Simulation summary

Task: estimate the DFT-r2SCAN result for an O atom (bonded to 4 In at 2.13 to 2.23 Å) in amorphous In-Ga-O with In:Ga = 2:1 (defect-free quenched configuration #8) (remark: such values missed their lab check; a learned potential made the glass).
Answer: ¹⁷O quadrupole coupling constant (C_Q) -1.55 MHz and EFG asymmetry parameter η 0.88

Q: What does DFT-r2SCAN give for an O atom (bonded to 1 In and 2 Ga; 2.67 Å from the defect) at an O vacancy holding two H (charge 0; as two H on metals; the missing O was bonded to 1 In and 2 Zn; nearest metals Zn at 2.0 Å, In at 2.0 Å, Zn at 2.3 Å, In at 3.2 Å and Ga at 3.5 Å) in amorphous InGaZnO_x (In/Ga/Zn molar ratio 3/1/2) (remark: such values missed their lab check; a learned potential made the glass)?
A: The ¹⁷O quadrupole coupling constant (C_Q) is 5.20 MHz and the EFG asymmetry parameter η is 0.48.

Q: What does DFT-r2SCAN give for an O atom (neighbours Ga at 1.85 Å (which has 5 O), In at 2.19 Å (3 O), In at 2.27 Å (5 O), In at 2.33 Å (6 O); 2.75 Å from the defect) at an O vacancy holding one H (charge +1; as H on metal; the missing O was bonded to 3 In and 1 Ga; nearest metals In at 2.5 Å, In at 2.5 Å, In at 2.7 Å, Ga at 2.7 Å and In at 3.0 Å) in amorphous In-Ga oxide (In:Ga = 1:1) (remark: such values missed their lab check; a learned potential made the glass; includes a lasting rearrangement of the glass)?
A: The ¹⁷O quadrupole coupling constant (C_Q) is 2.37 MHz and the EFG asymmetry parameter η is 0.85.

Q: What does LAK on r2SCAN geometries give for an O atom (bonded to 2 Ga; 2.79 Å from the defect) at an O vacancy holding one H (charge -1; as H on metal; the missing O was bonded to 1 In and 2 Ga; nearest metals In at 1.8 Å, Ga at 2.0 Å, Ga at 2.2 Å, Ga at 3.3 Å and Ga at 3.5 Å) in amorphous In-Ga-O with In:Ga = 1:5 (remark: such values missed their lab check; a learned potential made the glass; metals trap two of the electrons, and in HSE06 such forms are almost never as stable as charge +1)?
A: The ¹⁷O quadrupole coupling constant (C_Q) is -5.60 MHz.

Q: What does DFT-r2SCAN give for an O atom (bonded to 2 In and 2 Zn; 3.35 Å from the defect) at an O vacancy holding one H (charge +1; as H on metal; the missing O was bonded to 2 In and 2 Zn; nearest metals Zn at 1.9 Å, In at 2.0 Å, Zn at 2.3 Å, In at 2.4 Å and Zn at 3.3 Å) in amorphous In-Zn-O with In:Zn = 1:2 (remark: such values missed their lab check; a learned potential made the glass)?
A: The ¹⁷O quadrupole coupling constant (C_Q) is -0.95 MHz and the EFG asymmetry parameter η is 0.63.

Q: What does LAK on r2SCAN geometries give for an O atom (bonded to 4 In; 3.08 Å from the defect) at interstitial H (charge +1; as a hydroxyl; nearest metals In at 2.6 Å, Ga at 2.7 Å, In at 2.7 Å, In at 2.8 Å and In at 2.8 Å) in amorphous InGaZnO_x (In/Ga/Zn molar ratio 3/1/1) (remark: such values missed their lab check; a learned potential made the glass; the sign means little, as η is near 1)?
A: The ¹⁷O quadrupole coupling constant (C_Q) is -1.23 MHz.

Q: What does DFT-r2SCAN give for an O atom (bonded to 3 In and 1 Ga at 1.87 to 2.46 Å) in amorphous In-Ga-O with In:Ga = 3:1 (defect-free quenched configuration #7) (remark: such values missed their lab check; a learned potential made the glass; the sign means little, as η is near 1)?
A: The ¹⁷O quadrupole coupling constant (C_Q) is -2.58 MHz and the EFG asymmetry parameter η is 0.97.

Task: estimate the DFT-r2SCAN result for an O atom (bonded to 4 Zn at 1.95 to 2.30 Å) in amorphous In-Zn-O with In:Zn = 1:3 (defect-free quenched configuration #6) (remark: such values missed their lab check; a learned potential made the glass).
Answer: ¹⁷O quadrupole coupling constant (C_Q) 2.08 MHz and EFG asymmetry parameter η 0.42

Task: estimate the HSE06 on r2SCAN geometries result for an O atom (bonded to 1 In and 2 Ga at 1.82 to 2.12 Å) in amorphous In-Ga-Zn oxide (In:Ga:Zn = 2:3:1) (defect-free, quenched sample 5) (remark: such values missed their lab check; a learned potential made the glass).
Answer: ¹⁷O quadrupole coupling constant (C_Q) 5.47 MHz

Task: estimate the LAK on r2SCAN geometries result for an O atom (bonded to 4 Zn; 3.02 Å from the defect) at two interstitial H from a split H2 (charge 0; as one H on metal and a hydroxyl; the metals nearest to either H are Zn at 1.6 Å, Zn at 1.7 Å, In at 2.6 Å, Zn at 2.6 Å and In at 2.6 Å) in amorphous In-Zn oxide (In:Zn = 2:1) (remark: such values missed their lab check; a learned potential made the glass).
Answer: ¹⁷O quadrupole coupling constant (C_Q) 0.97 MHz

Task: estimate the DFT-r2SCAN result for an O atom (bonded to 1 Ga and 2 Zn at 1.80 to 1.92 Å) in amorphous Ga-Zn oxide (Ga:Zn = 1:2) (defect-free, quenched sample 5) (remark: such values missed their lab check; a learned potential made the glass).
Answer: ¹⁷O quadrupole coupling constant (C_Q) 4.44 MHz and EFG asymmetry parameter η 0.86

Q: What does DFT-r2SCAN give for an O atom (bonded to 2 In and 2 Zn; to 2 In and 1 Zn without the defect; 2.50 Å from the defect) at interstitial H (charge +1; as a hydroxyl; nearest metals Zn at 2.4 Å, Zn at 2.4 Å, Zn at 2.5 Å, Zn at 2.8 Å and Zn at 2.8 Å) in amorphous In-Zn-O with In:Zn = 1:5 (remark: such values missed their lab check; a learned potential made the glass)?
A: The ¹⁷O quadrupole coupling constant (C_Q) is -2.98 MHz and the EFG asymmetry parameter η is 0.39.